Simulation summary

Formula  Symmetry  System  Theory  Remark  Result
In1 Pt1 Rh1 Zr1  I-4m2  -  vdW-DF-cx  -  electronic density of states near the Fermi level (within about 0.2 eV) 0.480 states/eV per atom; Fermi-surface average of v_F 2.217 10⁵ m/s
Ge3 Y1  Cmcm  -  optB86b-vdW  -  electronic density of states near the Fermi level (within about 0.2 eV) 0.313 states/eV per atom
NbAl3  Pm-3m  -  AM05  -  electronic density of states near the Fermi level (within about 0.2 eV) 0.546 states/eV per atom; Fermi-surface average of v_F 5.311 10⁵ m/s
Ga1 Nb8  Fmmm  -  DFT (PBEsol)  -  electronic density of states near the Fermi level (within about 0.2 eV) 0.924 states/eV per atom; Hill shear modulus 52.41 GPa; VRH Young's modulus 143.3 GPa; Poisson's ratio ν_H in the Hill approximation 0.367; polycrystalline longitudinal sound velocity 5.355 km s⁻¹; transverse wave speed c_T in a polycrystalline solid 2.456 km s⁻¹
Pd1 Ta1  P4/nmm  -3% (001) biaxial strain  r2SCAN+rVV10  -  electronic density of states near the Fermi level (within about 0.2 eV) 0.486 states/eV per atom; energy difference ΔE with respect to the unstrained lattice 27.58 meV/atom; avg. in-plane stress (+ = tension) -8.425 GPa
Ba1 Cu1 Ge2  R-3m  -  HSE06 hybrid DFT  doubtful: the average over energy may be far from the value at the Fermi level itself, and can even change the other way  electronic density of states near the Fermi level (within about 0.2 eV) 0.287 states/eV per atom
Nb1 S2 Se2 W1  P-6m2  -  MS-PBEl  -  electronic density of states near the Fermi level (within about 0.2 eV) 0.434 states/eV per atom
Pd2 W1  Immm  +1% (001) biaxial strain  r2SCAN-L  -  electronic density of states near the Fermi level (within about 0.2 eV) 0.592 states/eV per atom; Fermi-surface average of v_F 4.927 10⁵ m/s; energy difference ΔE with respect to the unstrained lattice 3.692 meV/atom; avg. in-plane stress (+ = tension) 4.464 GPa